Crystal	Space group	System	Functional	Calculated bandgap energy [eV]
C16H12N2O8PtS4	P-1	at 8 GPa	TM	1.0
Mn3C4	Immm	-	r²SCAN	0.0